First-principles data

Gd2RuO6 (C2/c) | r2SCAN and HSE06 | strongest infrared line 735 cm-1 | strongest infrared line's intensity 903 km/mol | total infrared intensity 7923 km/mol | highest polar longitudinal frequency 817 cm-1
AlGaS3 (Cc) | r2SCAN meta-GGA | static dielectric constant 8.6
Ba5Sb3 (P63/mcm) | r2SCAN+rVV10 | mean on site force constant (Ba) 47 N/m | mean on site force constant (Sb) 57 N/m
MgMo2O10P2 (P1) | r2SCAN+U and HSE06 | largest longitudinal e 0.53 C/m² | largest longitudinal d 5.4 pC/N | largest shear d 8.9 pC/N | size of hydrostatic d 3.1 pC/N | largest longitudinal g 49.3 mV m/N | largest thickness coupling k2 2.0 %
Al2Br8Ge (C2/m) | r2SCAN+rVV10 | highest phonon frequency 461 cm-1 | highest longitudinal phonon frequency at gamma 459 cm-1 | mean phonon frequency 144 cm-1 | Debye temperature of the mean phonon frequency 276 K | widest phonon gap 146 cm-1 | zero point energy 26.7 meV/atom
NH4Fe(HPO3)2 (P63mc) | HSE06 hybrid DFT | electronic permittivity 2.83 | refractive index 1.68 | birefringence 0.144 | reflectance below the gap 0.065 | electronic polarisability 14.1 Å³ per formula unit
CsLaCdTe3 (Cmcm), holes | HSE06 + SOC | Seebeck coefficient at 600 K (doping 1e+18 per cm³) 584 μV/K | Seebeck coefficient at 600 K (doping 1e+19 per cm³) 388 μV/K | Seebeck coefficient at 600 K (doping 1e+20 per cm³) 208 μV/K | Seebeck coefficient at 600 K (doping 1e+21 per cm³) 70 μV/K
Au2O3 (Fdd2), holes | r2SCAN + SOC (remark: The undoped crystal's own electrons and holes change the coefficient by 10 μV/K or more up to 10¹⁸ per cm³ at 900 K, and the second set's often at heavier doping and lower temperature too. Those values hang on the gap, and on giving electrons and holes the same relaxation time. r2SCAN usually makes a gap too narrow. HSE06 gives these bands a gap of 2.47 eV) | highest power factor over relaxation time (300 K) 13 ×10¹⁰ W/(m K² s) | highest power factor over relaxation time (600 K) 21 ×10¹⁰ W/(m K² s) | highest power factor over relaxation time (900 K) 23 ×10¹⁰ W/(m K² s)
N2STe2Y4 (C2/m) | HSE06 hybrid DFT | electronic permittivity 6.65 | refractive index 2.58 | birefringence 0.161 | reflectance below the gap 0.195 | electronic polarisability 34.1 Å³ per formula unit
RbSb2 (C2/m), 600 K | r2SCAN+rVV10 | median speed (heat carriers along the best direction) 1.1 km/s | median lifetime (heat carriers along the best direction) 2.7 ps
CaLaO6SbSr (Pc) | r2SCAN meta-GGA (remark: signs depend on the cell's orientation) | piezoelectric strain coefficient (d31) 2.0 pC/N | piezoelectric strain coefficient (d32) -2.4 pC/N | piezoelectric strain coefficient (d33) -0.5 pC/N | piezoelectric strain coefficient (d35) 2.3 pC/N
AlIO6Pb (P312), 600 K | r2SCAN meta-GGA | frequency below which heat is carried in 100 nm grains (50%) 106 cm-1 | frequency below which heat is carried in 100 nm grains (90%) 401 cm-1